First-principles data

crystal, space group, case, theory, remark, result
ferroelectric LiNbO3, -, "Mg substitutional on Li (MgLi), with the pure elements as reservoirs", rev-vdW-DF2 with HSE06 band edges, not checked against measurements, formation energy ΔE_f with the Fermi level at the center of the bandgap -1.90 eV; ground-state defect charge for E_F − E_V = E_g/2 1 e
alpha-Al2O3, R-3c, "interstitial Mg, with the pure elements as reservoirs", rev-vdW-DF2 with HSE06 band edges, a lower state may be missing; not checked against measurements, formation energy ΔE_f with the Fermi level at the center of the bandgap 2.48 eV; ground-state defect charge for E_F − E_V = E_g/2 2 e
zinc blende GaAs, -, "Li at an interstitial site (Li_{i}), with the pure elements as reservoirs", r2SCAN with HSE06 band edges, a lower state may be missing; not checked against measurements, formation energy ΔE_f with the Fermi level at the center of the bandgap -0.36 eV; ground-state defect charge for E_F − E_V = E_g/2 1 e
CuAu-ordered GaAlAs2, -, "O substitutional on As (OAs), an ordered alloy, with the pure elements as reservoirs", r2SCAN with HSE06 band edges, not checked against measurements, formation energy ΔE_f with the Fermi level at the center of the bandgap -1.49 eV; ground-state defect charge for E_F − E_V = E_g/2 1 e
zirconium oxide ZrO2, "P4_2/nmc, #137", "Pt at an interstitial site (Pt_{i}), with the pure elements as reservoirs", rev-vdW-DF2 with HSE06 band edges, a lower state may be missing; not checked against measurements, formation energy ΔE_f with the Fermi level at the center of the bandgap 5.62 eV; ground-state defect charge for E_F − E_V = E_g/2 2 e
4H-SiC, "P6_3mc, #186", "F at an interstitial site (F_{i}), with the pure elements as reservoirs", r2SCAN with HSE06 band edges, a lower state may be missing; not checked against measurements, formation energy ΔE_f with the Fermi level at the center of the bandgap 1.10 eV; ground-state defect charge for E_F − E_V = E_g/2 -1 e
tetragonal perovskite BaTiO3, -, "F at an interstitial site (F_{i}), with the pure elements as reservoirs", r2SCAN with HSE06 band edges, the perfect host is probably unstable at 0 K; a lower state may be missing; not checked against measurements, formation energy ΔE_f with the Fermi level at the center of the bandgap -0.62 eV; ground-state defect charge for E_F − E_V = E_g/2 1 e
cubic SrTiO3, -, "W at an interstitial site (W_{i}), with the pure elements as reservoirs", HSE, a lower state may be missing; an unsure finite-size correction; a hybrid suits this metal reservoir poorly; not checked against measurements, "formation energy ΔE_f with the Fermi level at the center of the bandgap 0.84 eV; ground-state defect charge for E_F − E_V = E_g/2 6 e; E_f(q = +6, E_F = E_VBM) -9.15 eV"
anatase (TiO2), -, "F at an interstitial site (F_{i}), with the pure elements as reservoirs", rev-vdW-DF2 with HSE06 band edges, a lower state may be missing; the guest may have taken a host atom's site; not checked against measurements, formation energy ΔE_f with the Fermi level at the center of the bandgap -0.77 eV; ground-state defect charge for E_F − E_V = E_g/2 1 e
lead zirconium titanium oxide Pb2ZrTiO6, "R3m, #160", "Mo substitutional on Zr (MoZr), with the pure elements as reservoirs", HSE, a hybrid suits this metal reservoir poorly; not checked against measurements, "formation energy ΔE_f with the Fermi level at the center of the bandgap 4.37 eV; ground-state defect charge for E_F − E_V = E_g/2 2 e; E_f(q = +2, E_F = E_VBM) 0.44 eV; E_f(q = +1, E_F = E_VBM) 2.71 eV; E_f(q = 0, E_F = E_VBM) 5.25 eV; E_f(q = -1, E_F = E_VBM) 7.83 eV"
zinc-blende BP, F-43m, "Fe on B's site, with the pure elements as reservoirs", rev-vdW-DF2 with HSE06 band edges, not checked against measurements, formation energy ΔE_f with the Fermi level at the center of the bandgap 2.81 eV; ground-state defect charge for E_F − E_V = E_g/2 0.00 e
wurtzite AlN, "P6_3mc, #186", "Li substitutional on Al (LiAl), with the pure elements as reservoirs", r2SCAN with HSE06 band edges, not checked against measurements, formation energy ΔE_f with the Fermi level at the center of the bandgap 3.91 eV; ground-state defect charge for E_F − E_V = E_g/2 -2 e